Simulation summary

Calculations on YGaN2 in P3m1 with GGA-PBE (remark: doubtful) yield a hole conductivity effective mass (directional harmonic mean) of 1.738 m₀.
Calculations on zinc-blende aluminum phosphide (+2% [001] uniaxial strain, lateral dimensions fixed) with GGA-PBEsol yield a hole conductivity effective mass (directional harmonic mean) of 0.339 m₀, an elastic strain energy of 3.148 meV per atom and a uniaxial stress (+ tensile, − compressive) of 2.527 GPa.
Calculations on rhombohedral B₂AsSb in R3m (under uniaxial strain of +1.5% in the [0001] direction) with PBE+D3 yield a hole conductivity effective mass (directional harmonic mean) of 0.229 m₀.
With GGA-PBEsol, we obtain for Si2As2O in Cmc21 a hole conductivity effective mass (directional harmonic mean) of 0.602 m₀, a GH of 29.86 GPa, a polycrystalline Young's modulus (Hill) of 68.33 GPa, an isotropic Poisson ratio (VRH) of 0.144 and a longitudinal wave velocity of the polycrystalline aggregate of 4.386 km s⁻¹.
Calculations on zinc-blende gallium phosphide with RPBE+D3 yield a hole conductivity effective mass (directional harmonic mean) of 0.206 m₀. As measured, GaP (F-43m) has a hole mass of 0.67 m_e (300 K).
With GGA-PBEsol, we obtain for trigonal ordered In₀.₅Al₀.₅P in P3m1 (-4.5% (0001) biaxial strain) a hole conductivity effective mass (directional harmonic mean) of 0.291 m₀, a GH of 36.50 GPa, a polycrystalline Young's modulus (Hill) of 97.29 GPa, a second-order elastic constant C11 of 151.4 GPa and a second-order elastic constant C12 of 75.12 GPa.
Calculations on tetragonal ordered Ga₀.₂₅Al₀.₇₅As in I-42m with PBE+D3 yield a hole conductivity effective mass (directional harmonic mean) of 0.195 m₀.
Calculations on tetragonal GePbC₂ in P-4m2 with LAK yield a hole conductivity effective mass (directional harmonic mean) of 0.091 m₀.
With SCAN, we obtain for cubic barium chloride a hole conductivity effective mass (directional harmonic mean) of 1.241 m₀.
With vdW-DF-cx, we obtain for fluorite-type strontium fluoride a hole conductivity effective mass (directional harmonic mean) of 2.132 m₀.
Calculations on B1 lithium fluoride (+1% (111) biaxial strain) with revPBE (remark: doubtful) yield a hole conductivity effective mass (directional harmonic mean) of 2.340 m₀.
With GGA-PBEsol, we obtain for CdSnSSe in R3m (on the lattice of PbSnSSe) a hole conductivity effective mass (directional harmonic mean) of 0.403 m₀.